## SnGe<sub>5</sub>Si<sub>2</sub> [P3m1, trigonal]
HSE03 results
density of states within about 0.4 eV of the Fermi energy: 0.061 states/eV per atom

## Pt<sub>4</sub>RuLa<sub>7</sub> [Cm, monoclinic]
r2SCAN meta-GGA results
density of states within about 0.4 eV of the Fermi energy: 0.723 states/eV per atom

## NbIr [P4/mmm], Lu substituting for Nb, 6.25% Lu
HSE06 hybrid DFT results
density of states within about 0.4 eV of the Fermi energy: 0.656 states/eV per atom

## Ni<sub>3</sub>Pt<sub>2</sub>Fe<sub>4</sub>Mn [P4mm, tetragonal], point defect Cu<sub>Ni</sub> (site 3 of 3), dopant: Cu, 6.67%
r2SCAN meta-GGA results
density of states within about 0.4 eV of the Fermi energy: 0.653 states/eV per atom
DOS spin polarization near E<sub>F</sub>: -57.79 %
total spin magnetic moment of the cell: 94.45 μ_B
maximum site-projected spin moment: 3.718 μ_B

## Ga<sub>3</sub>Zr<sub>5</sub> [P6<sub>3</sub>/mcm, hexagonal]
r2SCAN meta-GGA results
density of states within about 0.4 eV of the Fermi energy: 0.870 states/eV per atom

## Pt<sub>2</sub>Ta<sub>2</sub>ZrSe<sub>10</sub> [P3m1, trigonal], point defect Cu<sub>i</sub>[0], 45-atom simulation cell
r2SCAN+D3(BJ)-ATM results
density of states within about 0.4 eV of the Fermi energy: 0.218 states/eV per atom

## TiHfTe<sub>4</sub> [P-3m1, trigonal], point defect Vac<sub>Hf</sub>[0], 36-atom simulation cell
HSE06+D3(BJ) results
density of states within about 0.4 eV of the Fermi energy: 0.348 states/eV per atom

## FeSc<sub>2</sub>MnO<sub>6</sub> [R-3, rhombohedral]
LAK results
remark: not the ground state
density of states within about 0.4 eV of the Fermi energy: 0.388 states/eV per atom
DOS spin polarization near E<sub>F</sub>: -69.38 %
maximum site-projected spin moment: 3.817 μ_B

## WRh3 [P63/mmc], Sr substituting for Rh, 8.33% Sr
DFT (PBEsol) results
density of states within about 0.4 eV of the Fermi energy: 0.777 states/eV per atom

## Al<sub>12</sub>Mo [Im-3, cubic]
BEEF-vdW results
density of states within about 0.4 eV of the Fermi energy: 0.348 states/eV per atom

## Ga<sub>7</sub>Zn<sub>5</sub>La [C2, monoclinic], point defect O<sub>i</sub>[0], 26-atom simulation cell
DFT-LDA results
density of states within about 0.4 eV of the Fermi energy: 0.354 states/eV per atom

## Ir<sub>3</sub>LuB<sub>2</sub> [P6/mmm, hexagonal], point defect Vac<sub>B</sub>[0], 36-atom simulation cell
HSE06 hybrid DFT results
density of states within about 0.4 eV of the Fermi energy: 0.257 states/eV per atom

## SrRh2P2 [I4/mmm], As substituting for P, 1 in 10
DFT (PBEsol) results
density of states within about 0.4 eV of the Fermi energy: 0.631 states/eV per atom

## Al<sub>7</sub>Cu<sub>2</sub>Y<sub>2</sub>La [C2/m, monoclinic], point defect La<sub>Y</sub>[0], 36-atom simulation cell
r2SCAN+SOC results
density of states within about 0.4 eV of the Fermi energy: 0.383 states/eV per atom

## pyrite IrO<sub>2</sub>
DFT-LDA results
remark: doubtful: the average over energy may be far from the value at the Fermi level itself, and can even change the other way
density of states within about 0.4 eV of the Fermi energy: 0.621 states/eV per atom

## Sc<sub>5</sub>MgSe<sub>6</sub> [C2/m, monoclinic]
DFT (PBEsol) results
density of states within about 0.4 eV of the Fermi energy: 0.543 states/eV per atom
G<sub>Hill</sub>: 41.98 GPa
Hill Young's modulus E<sub>H</sub>: 108.2 GPa
Poisson's ratio (Hill): 0.289
aggregate compressional wave velocity V<sub>P</sub>: 5.281 km s⁻¹
S-wave velocity of the polycrystalline material: 2.877 km s⁻¹